DFT results

| formula | system | theory | remark | result |
|---|---|---|---|---|
| amorphous HfO₂ surface carrying 6.7 × 10¹⁴ OH/cm² | band of the bend of OH bonded to two Hf (the 2nd highest in wavenumber of 5 such; one mode per cell) at the reacting site before the step O-H* + MoO2Cl2 → O-MoO2Cl* + HCl, 1.2 nm² surface cell | rev-vdW-DF2 | such values missed their lab check in r2SCAN+rVV10; one small patch, and a learned potential made the glass | harmonic wavenumber 771 cm-1 |
| α-Ga2O3 (R-3c) with Sn on 3.12% of the Ga sites (1.3×10²¹ cm⁻³) | periodic array of neutral dopants, at the undoped r2SCAN lattice, no spin-orbit coupling | TASK on r²SCAN geometries | the same calculation in HSE06 missed its lab check | Fermi level above the valence band edge 5.621 eV; optical effective mass of the electrons 0.461 m_e; unscreened plasma energy 1.97 eV |